Simulation summary

cubic lithium chloride (100)/cubic cadmium telluride (110) | r2SCAN+rVV10 | ideal work of separation (W_sep): 0.162 J m⁻² | minimum interfacial distance: 2.76 Å | dipole-induced potential shift at the interface: -0.316 eV
zirconium(0001) on Sr-terminated strontium zirconate (101) | r2SCAN+rVV10 (remark: this method failed a lab check: a work of adhesion's change between two substrates) | separation work: 1.55 J m⁻² | work of adhesion (limited to the metal's work of cohesion): 1.55 J m⁻² | contact angle: 102 deg
zinc-blende zinc telluride (110)/cubic indium phosphide (110) | r2SCAN+rVV10 | ideal work of separation (W_sep): 1.29 J m⁻² | minimum interfacial distance: 2.32 Å | dipole-induced potential shift at the interface: 0.0196 eV
cubic cadmium telluride (111)A/tetragonal tellurium dioxide (100), fit 3 | r2SCAN+rVV10 | ideal work of separation (W_sep): 0.515 J m⁻² | minimum interfacial distance: 2.26 Å | dipole-induced potential shift at the interface: 0.225 eV